{"compound": "MoWN4", "space_group": "P-6m2", "system": "+2% biaxial strain in the (11-20) plane", "method": "HSE06 hybrid DFT", "lattice constant a [Å]": 2.928, "lattice constant c [Å]": 15.76, "density [g/cm³]": 9.686, "mean distance to the nearest neighbour [Å]": 1.642, "shortest distance from W to its first shell of neighbours [Å]": 2.090, "longest distance from W to its first shell of neighbours [Å]": 2.120}
{"compound": "HfZr4Ag", "space_group": "#123", "method": "PET-OMat-S (machine-learned potential)", "shear modulus (Hill average) [GPa]": 37.25, "Young's modulus (Hill average) [GPa]": 98.51, "elastic constant C11 [GPa]": 141.5, "elastic constant C12 [GPa]": 47.39, "elastic constant C13 [GPa]": 83.78, "elastic constant C33 [GPa]": 120.8}
{"compound": "Mo4HfSiN2", "space_group": "P-6m2", "method": "SevenNet-0 (machine-learned potential)", "shear modulus (Hill average) [GPa]": 41.00, "Young's modulus (Hill average) [GPa]": 112.5, "elastic constant C11 [GPa]": 197.5, "elastic constant C12 [GPa]": 80.46, "elastic constant C13 [GPa]": 154.3, "elastic constant C33 [GPa]": 230.2}
{"compound": "LuGaSn2", "space_group": "#129", "method": "r2SCAN meta-GGA", "bulk modulus [GPa]": 66}
{"compound": "InSb3S2Te4", "space_group": "#6", "system": "ε_biax = +2% in the (001) plane", "method": "evGW@r2SCAN", "calculated band gap [eV]": 0.49}
{"compound": "Fe3Pd2Ni", "space_group": "#74", "system": "ε_biax = -0.8% in the (001) plane", "method": "r2SCAN meta-GGA", "volume [Å³ per atom]": 12.8}
{"compound": "Mo4Mn5CrFe2", "space_group": "#12", "method": "r2SCAN meta-GGA", "bulk modulus [GPa]": 301}
{"compound": "ordered In1.5Ga0.5S2Te", "space_group": "#8", "system": "under 4.5 GPa pressure", "method": "DFT (PBEsol)", "volume [Å³ per atom]": 24.7}